Calculated properties

According to PBE+D3(BJ), Ga2TeSe in P-6m2 has an elastic modulus C44 of 10.40 GPa.
According to SevenNet-0 (machine-learned potential), InGe2NbO6 in No. 123 has a volume per atom of 13.8 Å^3/atom.
According to r2SCAN+rVV10, FeNiO2 in P4/mmm (-2.25% biaxial strain in the (001) plane, other dimensions held) has a net magnetization of 1.50 μB/atom.
According to non-SCC DFTB (tight binding), silica in No. 180 (-1.2% biaxial strain in the (0001) plane) has a strain energy per atom of 1.616 meV/atom and a half-trace of the in-plane stress tensor (compression negative) of -1.653 GPa.
According to DFT (r2SCAN), FeNi in No. 221 has a density of states within about 0.2 eV of the Fermi energy of 1.299 states/eV per atom, a ⟨vF⟩ of 3.146 10⁵ m/s, a spin polarization near the Fermi level of -78.82 % and a maximum local spin moment of 3.118 μB. When Fe0.5Ni0.5 (alloy, Fm-3m) is measured, the ordered moment is 2.6 μB (for Fe, neutron diffraction and magnetometry).
According to PET-OMAD-S (machine-learned potential), InBPSb in Pmm2 has a lowest zone-center optical phonon frequency (negative if imaginary) of 48.20 cm-1.
At the DFT (PBE) level, Al2Ga3P5 in No. 44 (remark: doubtful) shows a me* of 0.36 m₀.
At the DFT (r2SCAN) level, Zn7GeO8 in Cm shows a hole eff. mass (directional harmonic avg.) of 1.800 m₀.